Simulation summary

[HSE06] La3Zn2Al, slab cut parallel to the (110) plane, approx. thickness 13 Å, In instead of the outermost Al: DOS near EF (about ±0.2 eV) = 0.564 states/eV per atom
[EV93] BaY2Ag3 (space group P4/mmm), (110) surface, 5.2 Å film (remark: doubtful): DOS near EF (about ±0.2 eV) = 1.188 states/eV per atom
[r2SCAN] LiCo6Ge6 (space group P6/mmm), (10-11) surface, 3.7 Å film: DOS near EF (about ±0.2 eV) = 0.893 states/eV per atom
[r2SCAN] NbRh2Al3 (space group P4/mmm, #123), (110)-oriented surface, 6.2-Å-thick slab: DOS near EF (about ±0.2 eV) = 0.666 states/eV per atom
[r2SCAN+D3(BJ)] Hf2PSe2 (space group R-3m, #166): DOS near EF (about ±0.2 eV) = 0.279 states/eV per atom
[vdW-DF-cx] Ca4In2O (space group I41/amd, #141), (001)-oriented surface, 13.7-Å-thick slab: DOS near EF (about ±0.2 eV) = 0.752 states/eV per atom
[HSE12s] Hf3N (space group R-3c), (10-10) surface, 8.0 Å film: DOS near EF (about ±0.2 eV) = 0.532 states/eV per atom
[r2SCAN] CoPdNi2 (space group I-4m2), (100) surface, 5.4 Å film (remark: doubtful): DOS near EF (about ±0.2 eV) = 1.032 states/eV per atom, spin polarization near the Fermi level = -72.55 %